Calculations on Hf$_2$NbSnS$_8$ in P2/m, no. 10 with LDA (VWN) yield an electronic density of states near the Fermi level (within about 0.4 eV) of 0.272 states/eV per atom. With r2SCAN, we obtain for Pd5Ag2Cu2Sn3 in Imm2 (-2.4% uniaxial strain along [001]) a mean atomic volume of 16 Å^3/atom. With r2SCAN, we obtain for Ru4SiGe in Pmn21 a bulk modulus B of 266 GPa. Calculations on Mg$_2$AgGaTe$_3$Se in Cm, no. 8 (Cm order with 50% unlike pairs) with HSE06 yield a computed band gap E$_g$ of 1.5 eV. With r2SCAN, we obtain for GdInS2 in R-3m a highest spin magnetic moment among all atomic sites of 6.768 Bohr magnetons. With r2SCAN, we obtain for Al$_3$B$_3$Sb$_4$As$_2$ in P3m1, no. 156 a bulk modulus B of 75 GPa. Calculations on Fr$_8$ZrSnTe$_8$ in Amm2, no. 38 with HSE06 yield a mean atomic volume of 54 Å^3/atom. With MN15-L, we obtain for CsCl-type FeAl (+1.5% shear strain between [001] and [110]) a net spin moment of 1.1 μB per atom. With r2SCAN, we obtain for PdIn$_2$F$_5$ in P4/mmm, no. 123 (+1% biaxial strain in the (001) plane) an a-axis length of 5.998 Å, a unit cell dimension c of 4.224 Å, a density of 4.710 g/cm3, an average nearest-neighbor distance ⟨d$_{NN}$⟩ of 2.241 Å, a smallest first-neighbour distance of fluorine of 1.964 Å and a longest F bond length in the first coordination shell of 2.112 Å. With PBEsol, we obtain for Mn$_2$N in P$\bar{3}$1m, no. 162 (spins parallel) a net spin moment of 1.2 μB per atom. Calculations on CaFeNiSi$_2$ in F222, no. 22 with LDA yield an electronic density of states near the Fermi level (within about 0.4 eV) of 0.594 states/eV per atom. Calculations on Hg$_3$WN$_4$ in I$\bar{4}$2m, no. 121 (-2% uniaxial strain along [001]) with PBEsol yield an electronic density of states near the Fermi level (within about 0.2 eV) of 0.155 states/eV per atom, a strain-induced change in total energy of 1.186 meV/atom and an axial stress under uniaxial loading (tensile positive) of -1.111 GPa. With PBEsol, we obtain for In$_2$Zr$_2$Se$_3$S$_3$ in Pm, no. 6 (+2% biaxial strain in the (001) plane) a mean atomic volume of 24 Å^3/atom. With MACE-MPA-0 (machine-learned potential), we obtain for LiRhSe2 in R-3m a c$_{44}$ of 12.65 GPa, a Voigt-Reuss-Hill Poisson ratio ν$_{VRH}$ of 0.328, a polycrystalline P-wave velocity of 3.662 km/s, a transverse sound velocity v$_t$ of the polycrystalline aggregate of 1.853 km/s and a θ$_D$^el of 232.6 K. Calculations on Cd$_2$Al$_3$ in P$\bar{3}$m1, no. 164 with PET-OMAD-S (machine-learned potential) yield an E$_{form}$ of 0.3 eV atom⁻¹. With r2SCAN, we obtain for SrGa2 in P6/mmm (+4.5% uniaxial strain along [1-100], other dimensions held) a computed band gap E$_g$ of 0.0 eV. With PBEsol, we obtain for Ag$_7$Sn$_2$ in P$\bar{3}$m1, no. 164 (on the lattice of Ag7Al2) an electronic density of states near the Fermi level (within about 0.2 eV) of 0.222 states/eV per atom. Calculations on ordered SnSe$_{0.25}$S$_{0.75}$ in Pm, no. 6 (-2.4% biaxial strain in the (010) plane) with r2SCAN yield a mean atomic volume of 25 Å^3/atom. With PBEsol+DMFT, we obtain for VRu7 in Fm-3m (on the lattice of VNi7) a largest persistent d-electron local moment in the paramagnet of 0.084 Bohr magnetons, a largest instantaneous d-shell magnetic moment of 1.765 Bohr magnetons and an effective mass enhancement of 1.144. With rev-vdW-DF2, we obtain for 3R-Lu$_2$CCl$_2$ (+1% uniaxial strain along [1-100]) a mean atomic volume of 20 Å^3/atom. Calculations on Ba$_2$UCrO$_6$ in Fm$\bar{3}$m, no. 225 with PBEsol yield a θ$_D$^el of 432.4 K. With SCAN+rVV10, we obtain for Li14Mn2O9 in P-3 (+3% biaxial strain in the (0001) plane) a highest spin magnetic moment among all atomic sites of 4.307 Bohr magnetons. Calculations on ordered In$_{0.6}$Al$_{0.4}$P in R$\bar{3}$m, no. 166 with vdW-DF-cx yield an electronic density of states near the Fermi level (within about 0.2 eV) of 0.467 states/eV per atom. Calculations on Zr$_4$Ti$_2$VBi in Amm2, no. 38 with r2SCAN yield an E$_{form}$ of 0.0 eV atom⁻¹. With LDA, we obtain for SrMgPd$_2$Cd in I$\bar{4}$m2, no. 119 an E$_{form}$ of -0.5 eV atom⁻¹. With PBEsol, we obtain for Cu2RhAl3 in P4/mmm a mean atomic volume of 13 Å^3/atom. Calculations on InYO$_2$ in Pmmm, no. 47 with PBEsol yield an electronic density of states near the Fermi level (within about 0.4 eV) of 0.171 states/eV per atom. Calculations on Cs2PdO2 in Immm with LAK yield a computed direct gap E$_g$,dir of 1.402 eV. Calculations on RbAlHf$_2$O$_6$ in P4/mmm, no. 123 with MACE-MPA-0 (machine-learned potential) yield a bulk modulus B of 146 GPa. With LDA, we obtain for HfPtSe4 in P1 (remark: doubtful: it includes the strain energy of another functional's geometry) an E$_{form}$ of -0.8 eV atom⁻¹. Calculations on Li$_2$HfSSe$_2$ in C2/m, no. 12 with PBEsol yield an E$_{form}$ of -1.3 eV atom⁻¹. Calculations on K2LiCuPbO4 in Cm with MACE-MPA-0 (machine-learned potential) (remark: without LO-TO splitting) yield a highest Γ-point phonon frequency of 522 cm-1.